First-principles data

tetragonal Sr₄Ca₂PbSnO₂ (P4/mmm)
functional: r²SCAN
G-modulus: 42 GPa
elastic modulus: 98 GPa

K2ZnTe2 (Ibam)
functional: r2SCAN+rVV10
G-modulus: 9 GPa
elastic modulus: 24 GPa

orthorhombic Sr₃ScAs₃ (Pnma)
functional: r²SCAN
G-modulus: 23.5 GPa
elastic modulus: 59.2 GPa

tetragonal Fe₄Co₃Ni (P4/mmm)
functional: r²SCAN
G-modulus: 85 GPa
elastic modulus: 223 GPa

rhombohedral MnCo₂Ga₃Ge₂ (R-3m)
functional: r²SCAN
G-modulus: 50 GPa
elastic modulus: 130 GPa

rhombohedral HgNiTi₂O₆ (R-3)
functional: r2SCAN+U
G-modulus: 38 GPa
elastic modulus: 108 GPa

tetragonal calcium yttrium aluminate (CaYAlO₄) (I4mm)
functional: r²SCAN
G-modulus: 116 GPa
elastic modulus: 287 GPa

CrWN2 (P-3m1)
functional: r²SCAN
G-modulus: 217.7 GPa
elastic modulus: 535 GPa

monoclinic Fe₂OF₄ (P2₁/c)
functional: r2SCAN+U
G-modulus: 35 GPa
elastic modulus: 91 GPa

tetragonal CrRh₂Pt (P4/mmm)
functional: r²SCAN
G-modulus: 135 GPa
elastic modulus: 340 GPa

PdPt3Cu6 (P21/m)
functional: r²SCAN
G-modulus: 56 GPa
elastic modulus: 154 GPa

hexagonal Pd₃Cd (P6₃/mmc)
functional: r²SCAN
G-modulus: 29 GPa
elastic modulus: 83 GPa

hexagonal Ti₃Mo₂C₃N₂ (P6₃/mmc)
functional: r²SCAN
G-modulus: 223 GPa
elastic modulus: 541 GPa

hexagonal LuScVFe₃ (P6₃mc)
functional: r²SCAN
G-modulus: 54 GPa
elastic modulus: 135 GPa

orthorhombic ZrReN₂ (Pnma)
functional: GGA-PBEsol
G-modulus: 157.9 GPa
elastic modulus: 405 GPa

trigonal Y₂MnNi₃ (P-3m1)
functional: r²SCAN
G-modulus: 44 GPa
elastic modulus: 115 GPa